Calculated properties

At the r2SCAN level, Mo2Si (I4/mcm, No. 140) shows a bulk modulus of 260 GPa.